Simulation summary

α-quartz SiO2 (No. 154), F_O-Mg_Si pair, N↑ − N↓ equivalent to 1 μB at q = +2 and 0 μB at q = +1 | HISS (remark: it has rearranged away from the named sites) | mass-weighted displacement ΔQ between the charge states (+2/+1): 2.52 amu^½ Å | largest displacement of an atom between the charge states (+2/+1): 0.30 Å
HfSiO4 (I41/amd), F on O's site next to Si on Hf's site, charge 0, C1 symmetry | HSE06 at r²SCAN's lattice | bond length F-Si (at the defect): 1.616 Å
cubic Y2O3, Cl_O defect, N↑ − N↓ equivalent to 1 μB at q = 0 and 2 μB at q = -1 | r²SCAN (remark: from an extrapolated curve; such values missed their lab check) | relaxation energy (charge -1, from the geometry of charge 0): 1.17 eV | Huang Rhys factor (charge -1, from the geometry of charge 0): 31
amorphous indium-zinc oxide (1:5 In:Zn), O atom (bonded to 3 Zn; 3.07 Å from the defect) at interstitial H (charge +1; as a hydroxyl; nearest metals Zn at 2.4 Å, Zn at 2.4 Å, Zn at 2.5 Å, In at 2.7 Å and Zn at 2.7 Å) | HSE06 on r²SCAN geometries (remark: such values missed their lab check; a learned potential made the glass) | quadrupole coupling C_Q of ¹⁷O: 2.87 MHz
gaseous W(CO)5(CNMe), name: pentacarbonyl(methyl isocyanide)tungsten | binary-encounter-Bethe (BEB) theory on G0W0 levels//ωB97X-D3(BJ) (remark: not checked against measurements) | total electron-impact ionization cross section at 50 eV: 26.4 Å² | total electron-impact ionization cross section at 70 eV: 28.5 Å² | total electron-impact ionization cross section at 100 eV: 28.3 Å² | total electron-impact ionization cross section at 200 eV: 23.4 Å² | total electron-impact ionization cross section at 500 eV: 14.2 Å² | total electron-impact ionization cross section at 1000 eV: 8.71 Å²
cubic Sc2O3, Ni_i defect | HSE | distance from the Ni atom to its nearest neighbour, O (charge +4): 1.88 Å | distance from the Ni atom to its nearest neighbour, O (charge +3): 1.90 Å | distance from the Ni atom to its nearest neighbour, O (charge +2): 2.07 Å | distance from the Ni atom to its nearest neighbour, O (charge +1): 2.09 Å | distance from the Ni atom to its nearest neighbour, O (charge 0): 1.87 Å
CaMgSi2O6 (amorphous), reaction Mg-O + NH3 → Mg-NH2 + H-O of one molecule with one Mg-O bond, minimum from a search over such bonds | r²SCAN+rVV10 (remark: barely checked against measurements; a learned potential made the glass; probably about 0.2 eV too low, to judge by coupled cluster on molecules; the search is unsure in glasses with a metal; not counting bonds whose product is barely a minimum) | transition-state energy (relative to the free gas and the empty glass): 0.81 eV
GaN(0001) with 0.75 ML OH and 0.25 ML H2O on the uppermost Ga atoms (ML per top Ga), reaction O-H* + InMe3 → O-InMe2* + CH4 (first ligand exchange), 1.05 nm² surface cell | transition-state theory on rev-vdW-DF2//r²SCAN+rVV10 (remark: r2SCAN+rVV10 missed its lab check on barriers; other bonds change too; the polar slab has an unscreened field) | log10 of the rate constant of crossing the barrier in s⁻¹ (from the adsorbed state, 400 °C): 11.2
Si–Si scission by NH2O⁻(aq) at Si(OH)F-Si in a Si(100) cluster model (edge site, H-terminated Si10 cage), associative pathway, 3 additional explicit waters, etchant concentration 1 mol/L | r²SCAN-D4/SMD//B3LYP-D4 (remark: this method missed its lab check) | Gibbs energy of the product complex relative to the separated reactants (25 °C): -101.8 kJ/mol
aminated monoclinic HfO2(001), with 3.8 bridging NH2 and 3.8 bridging OH per nm², after adding 3.8 HF per nm², one impact of a neutral 50 eV Ar atom, normal impact, in-plane distance from the aim point 0.12 Å for F (height 0.3 Å) and 1.94 Å for Hf (depth 0.8 Å), sample at 0 K, depths referenced to the topmost host atom, negative outward | r²SCAN molecular dynamics (remark: one trajectory, not a mean) | distance from the projectile to its nearest atom (at 30 fs): 2.29 Å | distance from the projectile to its nearest atom (at 61.1 fs): 2.05 Å | distance from the projectile to its nearest atom (at 97.1 fs): 2.61 Å | distance from the projectile to its nearest atom (at 110.6 fs): 2.78 Å | distance from the projectile to its nearest atom (at 124.1 fs): 2.68 Å | distance from the projectile to its nearest atom (at 151.1 fs): 3.22 Å
adsorbate-free Ir(111), N atom (in C4H12N2Si; bonded to 2 C and Si, and to Ir of the surface) of reacted SiH2(NMe2)2 (split into C4H12N2Si (on Ir) and 2 × H (on Ir)), coverage = 0.98/nm2 | RPBE ΔSCF on r²SCAN+rVV10 geometries (remark: not checked against measurements; other products may be lower) | core-level N 1s binding-energy shift (relative to N bonded to 2 C and Si in gaseous SiH2(NMe2)2, after adding the adsorbate-free surface's work function): 0.36 eV
reactant complex (RC) of the protolysis SnCl2(g) + PH3(g) → Sn(PH2)Cl(g) + HCl(g), total electron spin 0 | ωB97X-D3(BJ) | Sn-Cl distance (bond that the reaction breaks): 2.40 Å | Sn-Cl Mayer bond order (bond that the reaction breaks): 0.86 | H-P distance (bond that the reaction breaks): 1.40 Å | H-P Mayer bond order (bond that the reaction breaks): 0.96 | Sn-P distance (bond that the reaction forms): 2.74 Å | Sn-P Mayer bond order (bond that the reaction forms): 0.47
N dopant at the O site of amorphous Ga-Zn-O with cation ratio Ga:Zn = 1:2, averaged over sites | HSE (remark: a learned potential made the glass; not checked against measurements, and a related check on crystals missed; a single hole may be bound too weakly) | transition level below conduction band (+1/0): 1.38 eV | transition level below conduction band (0/-1): 1.13 eV | transition level above valence band (+1/0): 1.38 eV | transition level above valence band (0/-1): 1.63 eV
excess Ru atom in non-crystalline Ru50Ti50, relaxed from the largest voids, site-averaged | PBEsol on r²SCAN geometries (remark: not checked against measurements; a learned potential made the glass; the glass settled further at some sites; some hops end in hardly any well) | solution energy at the easiest hop's saddle (against bulk Ru): 0.89 eV
HfC (Fm-3m), Sb migration by the vacancy mechanism, on C's site, paired with a vacancy of C | RPBE on r²SCAN geometries (remark: not checked against measurements) | solute-vacancy binding energy (positive if they attract): 0.18 eV
ZB GaN containing 16.7% strontium and 16.7% germanium (cation basis), cell and ions relaxed to zero stress, single Ga32Sr8Ge8N48 SQS cell | r²SCAN+rVV10 | mean Bader charge of Ga: 1.62 e | mean Bader charge of Ge: 2.00 e | mean Bader charge of Sr: 1.44 e | mean Bader charge of N: -1.65 e
scission of Si3H8* into SiH3SiH2* and SiH3* on Si-terminated TiSi2 (111) in the C54 structure, precovered with 10.3 CH3 per nm², surface cell area 1.36 nm² | rev-vdW-DF2 (remark: this method missed its lab check on clean surfaces' barriers; the layer has a lower arrangement that the search missed; the surface itself rearranges; may include a further rebuilding of the surface; only an estimate, as no saddle converged; it binds differently on the clean surface) | energy of the transition state less that on the clean surface, both relative to the gas: 3.05 eV
wurtzite AlN (P63mc), Ca on Al's site next to S on N's site, in its lowest form at each charge | r²SCAN (remark: not checked against measurements) | lowest principal value of the elastic dipole (positive if it expands the crystal) (charge +1, Fermi level at the valence band top): 30.2 eV | middle principal value of the elastic dipole (positive if it expands the crystal) (charge +1, Fermi level at the valence band top): 30.9 eV | highest principal value of the elastic dipole (positive if it expands the crystal) (charge +1, Fermi level at the valence band top): 32.3 eV
sapphire (Al2O3), F_O-Zn_Al pair, energetically preferred configuration in each charge state | HSE (remark: the supercell may bias an open shell's anisotropy; not checked against measurements) | slope of the formation energy with tensile biaxial strain in the (001) plane (charge +1, Fermi level at the valence band top): -115 meV/% | slope of the formation energy with tensile strain under uniaxial stress along [100] (charge +1, Fermi level at the valence band top, minimum over orientations): -69 meV/% | slope of the formation energy with tensile strain under uniaxial stress along [100] (charge +1, Fermi level at the valence band top, maximum over orientations): -16 meV/%
H_i close to the Si(001)–HfO2 boundary, 0.5 Å into the Si from interface 2, the lower (001) face of Si against HfO2, bonded to 1 O at charge +1, bonded to 2 Hf at charge -1 | HSE (remark: one site in one model) | net spin moment (charge state 0): 1 μB | length of the H atom's shortest bond, to Si (charge state 0): 1.577 Å | intrinsic atomic orbital (IAO) charge of the H atom (charge state 0): -0.08 e | largest Hirshfeld spin of one atom, on Si (charge state 0): 0.23 μB
a-InGaZnO (In:Ga:Zn = 1:3:6), O atom (neighbours Ga at 1.81 Å (which has 4 O), Zn at 1.92 Å (4 O), Zn at 1.97 Å (4 O)), sample 8, generated by quenching, no defect introduced, smeared by 1 eV, energy axis anchored to the peak position measured for ZnO | r²SCAN with half a core hole (remark: not checked against measurements; a learned potential made the glass) | peak cross-section of the O K-edge absorption (1st of 3 peaks): 0.78 Mb | peak cross-section of the O K-edge absorption (2nd of 3 peaks): 1.45 Mb | peak cross-section of the O K-edge absorption (3rd of 3 peaks): 0.46 Mb
layered hexagonal ZnO alloyed with Cd (8.33% of the cation sublattice), flat layers imposed, lattice-matched in plane to wurtzite (0001), biaxially strained by -3%, one SQS supercell (Zn44Cd4O48) | r²SCAN (remark: not checked against measurements) | energy relative to the wurtzite film: 353.0 meV per formula unit
gaseous MgCp(NHtBu), name: (tert-butylamido)(cyclopentadienyl)magnesium | binary-encounter-Bethe (BEB) theory on G0W0 levels//ωB97X-D3(BJ) (remark: not checked against measurements) | electron energy at the peak of the ionization cross section: 70 eV
a-InGaZnO (In:Ga:Zn = 3:1:1), In atom (bonded to 6 O; 3.33 Å from the defect) at interstitial H (charge +1; as a hydroxyl; nearest metals In at 2.4 Å, Zn at 2.6 Å, In at 2.6 Å, In at 2.9 Å and Ga at 3.0 Å) | LAK on r²SCAN geometries (remark: such values missed their lab check, which had only other elements; a learned potential made the glass; the sign means little, as η is near 1) | quadrupole coupling C_Q of ¹¹⁵In: -120 MHz
wurtzite GaN with Ca on 25% of the cation sites and Nb on 12.5% of the cation sites, stress-free, one quasi-random Ga30Ca12Nb6N48 cell, lowest unconstrained path found for polarization reversal in 48 formula units | HSE06 on r²SCAN+rVV10 geometries (remark: not checked against measurements) | switching barrier: 47.2 meV per formula unit
Si, Ge_Si-Cl_i pair, N↑ − N↓ equivalent to 0 μB at q = +1 and 1 μB at q = 0 | HISS (remark: the pair isn't bound at some charges; from an extrapolated curve; such barriers missed their lab check, and real ones can be far lower) | classical capture barrier from the configuration-coordinate curves (electron capture at charge +1): 0.01 eV
neodymium-doped ZrO2 in the polar Pca2_1 phase, Nd on 6.25% of cation sites with compensating V_O on 1.56% of O sites, polar-phase (111) in-plane lattice, ε_∥ = +2%, this phase in its lowest-energy epitaxial orientation, single quasirandom Zr30Nd2O63 supercell | HSE06 on r²SCAN+rVV10 geometries (remark: not checked against measurements) | energy relative to the polar Pca21 film: 0.0 meV per formula unit
HI on C2H5-precovered Ru(0001) (5.9 C2H5/nm²), surface cell area 1.02 nm² | rev-vdW-DF2 (remark: this method missed its lab check on clean surfaces) | adsorption energy (negative if bound): -0.25 eV
HfS2 (No. 164), 1T polytype, shearing of (0001) planes in the [-1100] direction, other stresses allowed to relax | r²SCAN+rVV10 (remark: the indices depend on the axes' setting, which may be turned 180° about c from the usual one) | volume change (at 1.4% shear strain): 0.0 % | volume change (at 3.5% shear strain): 0.3 % | volume change (at 7% shear strain): 1.1 % | volume change (at 10.5% shear strain): 2.4 % | volume change (at 12.2% shear strain): 3.1 % | volume change (at 14% shear strain): 3.9 %
amorphous In-Ga-Zn oxide (In:Ga:Zn = 1:3:2), Zn atom (bonded to 6 O; to 5 O without the defect; 3.84 Å from the defect) at an O vacancy (charge +2; the missing O was bonded to 2 Ga and 1 Zn; nearest metals Ga at 1.9 Å, Zn at 2.1 Å, Ga at 2.6 Å, Ga at 3.2 Å and Zn at 3.3 Å) | HSE06 on r²SCAN geometries (remark: such values missed their lab check; a learned potential made the glass) | quadrupole coupling C_Q of ⁶⁷Zn: 23.1 MHz
GaSb (F-43m) with C on 6.25% of the Sb sites (1.1×10²¹ cm⁻³), periodic array of neutral dopants, at the undoped r2SCAN+rVV10 lattice, no spin-orbit coupling | r²SCAN (remark: not checked against measurements) | band velocity relative to the undoped band's (corrected for the array's band folding, at the Fermi surface): 0.94 | spectral weight kept by the unfolded band (at the Fermi surface): 85 % | share of the band on C (at the Fermi surface): 1.2 % | share of the band on the replaced atom before doping (at the Fermi surface): 4.7 %
Ti(N(CH3)2)2Cl2 adsorbed on Al-terminated γ-TiAl(110) precovered with 7.3 Cl per nm², surface cell area 1.37 nm² | optB88-vdW//rev-vdW-DF2 (remark: the same calculation in rev-vdW-DF2 missed its lab check on clean surfaces; the surface itself rearranges; the layer rearranges into a lower form than its reference; the layer has a lower arrangement that the search missed; the search may have missed a lower arrangement of the layer; may include a further rebuilding of the surface; the layer is metastable; it binds differently on the clean surface) | change in adsorption energy from the clean surface (positive if weaker): 1.28 eV